Task: estimate the DFT (PBE) result for monoclinic CsHSO4.
Answer: mean electron mass 0.51 m_e

Task: estimate the DFT (r2SCAN) result for Ge1 In1 Pd2 (C222, orthorhombic).
Answer: volume 17 Å³/atom

Q: What does DFT (PBEsol) give for AuCu3-type YIn3 (Pm-3m, cubic)?
A: The density of states within about 0.2 eV of the Fermi level is 0.445 states/eV per atom.

Q: What does DFT (PBEsol) give for ordered Ta3Sn0.5Ge0.5 (Pm-3, cubic)?
A: The volume is 18 Å³/atom.

Q: What does DFT (r2SCAN) give for Ti3MoSi2C6 (C2) (-2% biaxial strain in the (001) plane)?
A: The volume is 12 Å³/atom.

Q: What does DFT (r2SCAN) give for Br1 Hg1 N1 (P2_1/c, monoclinic) (at 4 GPa)?
A: The calculated smallest direct gap is 1.230 eV.

Task: estimate the DFT (PBEsol) result for C2 Nb1 Si1 (P3m1, trigonal) (P3m1 order with 12% unlike pairs).
Answer: density of states within about 0.4 eV of the Fermi level 0.246 states/eV per atom and energy relative to the P63mc order -142.1 meV/atom

Task: estimate the DFT (PBE) result for Ge1 Hf1 O4 (Cmmm, orthorhombic) (+1.5% uniaxial strain along [010]).
Answer: longest distance from Ge to its first shell of neighbours 1.982 Å and mean transverse strain -0.085 %

Q: What does SevenNet-l3i5+D3(BJ) (machine-learned potential) give for Al1 In2 O6 Sc1 (R3, rhombohedral) (R3 order with 42% unlike pairs)?
A: The volume is 11 Å³/atom.

Task: estimate the PBE+D3(BJ) result for ordered WSe0.25S1.75 (Cm, monoclinic) (-1.6% biaxial strain in the (100) plane).
Answer: hole mass (harmonic mean over directions) 0.732 m_e, energy relative to the unstrained cell 8.804 meV/atom and mean in-plane stress, positive in tension -4.982 GPa

Q: What does rev-vdW-DF2 give for F2 Ge1 (P2_12_12_1, orthorhombic) (-0.5% biaxial strain in the (100) plane) (remark: doubtful)?
A: The mean electron mass is 1.23 m_e.

Task: estimate the PBE0 result for Ga1 Sb1.
Answer: calculated band gap 1.3 eV
Experiment gives Ga1 Sb1 (F-43m) a band gap of 0.72 eV (cubic, 300 K).

Q: What does PBE+U give for Co1 O6 Y3 (Cmc2_1, orthorhombic)?
A: The energy of formation is -3.3 eV/atom.

Q: What does DFT (r2SCAN) give for O8 P1 V1 Y2 (I-4m2, tetragonal) (-2% biaxial strain in the (001) plane)?
A: The lattice constant a is 6.886 Å, the lattice constant c is 6.233 Å, the density is 4.357 g/cm³, the mean distance to the nearest neighbour is 1.726 Å, the shortest distance from P to its first shell of neighbours is 1.541 Å and the longest distance from P to its first shell of neighbours is 1.541 Å.

Q: What does DFT (PBE) give for a sheet of Se4 Sn1 Ta1?
A: The work function is 5.3 eV.

Q: What does MACE-MPA-0 (machine-learned potential) give for Cu1 F6 K2 Mn1 (Fm-3m, cubic)?
A: The elastic constant C11 is -184.2 GPa, the elastic constant C12 is 184.5 GPa and the elastic constant C44 is 27.65 GPa.

Q: What does optB88-vdW give for Br1 In1 P1 Sn1 (R3m, rhombohedral)?
A: The calculated band gap is 0.0 eV.

Q: What does PBEsol0 give for SnF2 (P41212)?
A: The calculated smallest direct gap is 5.606 eV.

Task: estimate the DFT (r2SCAN) result for Pb2 Se2 Sn1 Te1 (Immm, orthorhombic).
Answer: density 7.448 g/cm³, mean distance to the nearest neighbour 3.074 Å, lattice constant a 4.412 Å, lattice constant b 6.250 Å, lattice constant c 13.24 Å and mean distance from the Sn site to its 6 nearest neighbours 3.072 Å

Q: What does DFT (PBEsol) give for N2 Nb1 Ti1 (C2/m, monoclinic) (-1.5% uniaxial strain along [010])?
A: The volume is 10 Å³/atom.

Task: estimate the DFT (PBE) result for Nb1 O4 Ti1 (P2_1/c, monoclinic).
Answer: net moment 0.1 μB/atom

Task: estimate the DFT-LDA result for AgCuNiAl (F-43m).
Answer: energy of formation -0.2 eV/atom

Q: What does SCAN give for FeNbO2Se2 (Cmmm) (on the lattice of AlNbO2Se2) (remark: doubtful)?
A: The density of states within about 0.2 eV of the Fermi level is 0.307 states/eV per atom.

Task: estimate the PET-MAD-S 1.6 (machine-learned potential) result for Mo2 Si6 W1 (C222, orthorhombic) (-4.5% biaxial strain in the (001) plane).
Answer: volume 12 Å³/atom

Task: estimate the DFT (PBEsol) result for anti-Ruddlesden-Popper Ca4Sb2O (I4/mmm) (+1.6% biaxial strain in the (001) plane, other dimensions held).
Answer: hole mass (harmonic mean over directions) 0.298 m_e, energy relative to the unstrained cell 4.873 meV/atom and mean in-plane stress, positive in tension 1.990 GPa

Task: estimate the DFT (PBE) result for Cd4 Mg2 S5 Se1 (P3m1, trigonal).
Answer: mean electron mass 0.16 m_e

Q: What does PET-OMAD-S (machine-learned potential) give for Ge5 Si1 (Imm2, orthorhombic) (+1.5% biaxial strain in the (001) plane, other dimensions held)?
A: The lowest optical phonon at the zone centre (negative if imaginary) is 78.73 cm⁻¹.

Task: estimate the DFT (PBE) result for Al4 O5 (Cmcm, orthorhombic) (on the lattice of Fe4O5).
Answer: mean distance to the nearest neighbour 1.897 Å and mean distance from the Al site to its first shell of neighbours 2.073 Å

Q: What does rev-vdW-DF2 give for Pb1 S2 Zn1 (R-3m, rhombohedral) (-1.5% biaxial strain in the (0001) plane)?
A: The strain normal to the (0001) plane is 1.812 %.

Task: estimate the DFT (PBE) result for C1 Hf1 N2 Ti2 (P3m1, trigonal) (+1% uniaxial strain along [0001]).
Answer: mean transverse strain -0.237 %

Q: What does DFT-LDA give for Zr3AlC2 MAX phase (P6_3/mmc, hexagonal) (remark: doubtful: it includes the strain energy of another functional's geometry)?
A: The energy of formation is -0.8 eV/atom.

Task: estimate the PBE+D3(BJ) result for h-MgO (P63/mmc).
Answer: energy relative to the rocksalt structure 82.08 meV/atom